First-principles data

1. Langmuir–Hinshelwood step cyclo[C(CH₂CH₃)(O)CHCHCHCH](a) + O(a) → cyclo[C(CH₂CH₃)(O)CHCCHCH](a) + OH(a) over Ir(211): RPBE//rev-vdW-DF2 (remark: not checked against measurements) reaction energy with each species adsorbed separately 0.77 eV
2. pristine Ru(0001), reaction HfCp2Cl2 → C10H9Cl2Hf* + H* (by C-H scission; HfCp2Cl2 = dichlorobis(cyclopentadienyl)hafnium) at a full inhibitor layer of (dimethylamino)trimethylsilane (bound by SiMe3(NMe2) → SiC5H14N* + ½ H2; 1.9 per nm²), 1.57 nm² cell: optB88-vdW//r2SCAN+rVV10 (remark: not checked against measurements; the inhibitors move aside, over an unknown barrier) ΔE, separated reactants → adsorbed products -0.83 eV
3. the reaction Zn(C2H5)(acac)* → Zn(acac)* + C2H5* on Rh(111), acac: acetylacetonate: rev-vdW-DF2 (remark: this method puts whole depositions too far uphill) reaction energy with each species adsorbed separately -0.16 eV
4. Si₀.₅Ge₀.₅(100)-(2×1) with one F per dimer atom, etch step F(g) → F (on its neighbour Ge), with none of the surface's bonds parted (the first reaction of F• near the Ge-Ge back bond of (*Ge)GeF3; once the site has reacted with 2 F2), 1.22 nm² cell: HSE06-D3(BJ)//r2SCAN+rVV10 (remark: not checked against measurements; its electronic state is in doubt; one random arrangement of the alloy; the product is barely a minimum) energy of reaction, separated reactants to product -2.36 eV
5. pristine Pt(111), reaction Mo(NMe2)4 → C8H23MoN4* + H* (by C-H scission; Mo(NMe2)4 = tetrakis(dimethylamido)molybdenum), 1.07 nm² cell: r2SCAN+rVV10 (remark: not checked against measurements; its electronic state is in doubt) ΔE, separated reactants → adsorbed products -4.24 eV
6. a-Al₂O₃ (7.2 OH/nm²), reaction O-H* + Hf(NMe2)4 → O-Hf(NMe2)3* + HNMe2 (Hf(NMe2)4 = tetrakis(dimethylamido)hafnium) at a full inhibitor layer of bis(dimethylamino)dimethylsilane (bound by SiMe2(NMe2)2 + H* → SiC4H12N* + C2H7N; 1.8 per nm²), less one molecule per cell,, 1.11 nm² cell: HSE06-D3(BJ)//r2SCAN+rVV10 (remark: not checked against measurements; one patch of a glass that a learned potential made; other bonds change too; the slab has a lower form) ΔE, separated reactants → adsorbed products -3.29 eV, reaction energy from the separated reactants to the separated products -1.77 eV
7. adsorbate-free rutile-type TiO₂(110), etch step *OH + *OH → *O + H2O(g) (H2O forming from OH and a neighbouring OH; once the site has reacted with 2 HBr), 1.15 nm² cell: r2SCAN+rVV10 (remark: not checked against measurements; other bonds change too; sensitive to the slab's thickness; the initial surface may have a lower form) reaction energy with products at infinite separation, best site found 1.70 eV
8. SiH₂N(CH₃)₂_ads → SiHN(CH₃)₂_ads + H_ads on silicon-terminated TaSi₂(101̄2): optB88-vdW//rev-vdW-DF2 (remark: not checked against measurements) reaction energy with each species adsorbed separately 0.08 eV
9. bare Mo(110), reaction [C4H9S]* + Ru(tmm)(CO)3 → [C4H9S]Ru(tmm)(CO)2* + CO (Ru(tmm)(CO)3 = tricarbonyl(trimethylenemethane)ruthenium) at a full inhibitor layer of butanethiol (bound by BuSH → C4H9S* + ½ H2; 5.9 per nm²), less one molecule per cell,, 1.54 nm² cell: optB88-vdW//r2SCAN+rVV10 (remark: not checked against measurements) ΔE, separated reactants → adsorbed products 0.41 eV
10. bare (101̄0) surface of wurtzite ZnO, etch step *Zn + *OH + HCl(g) → *Zn-Cl + H2O(g) (HCl turning OH into H2O; once the site has reacted with 1 HCl), 1.34 nm² cell: HSE06-D3(BJ)//r2SCAN+rVV10 (remark: not checked against measurements) reaction energy from separated reactants to separated products -0.42 eV
11. reaction CoCp2* → Co(cyclo[CCHCHCHCH])(Cp)* + H* on Co(0001): rev-vdW-DF2 (remark: this method puts whole depositions too far uphill) reaction energy with each species adsorbed separately -1.62 eV
12. bond-breaking step that turns adsorbed CHNH₂ into adsorbed CNH₂ plus hydrogen adatom on Al/Sc-terminated Al₃Sc(111): RPBE//rev-vdW-DF2 (remark: not checked against measurements) reaction energy with each species adsorbed separately 0.55 eV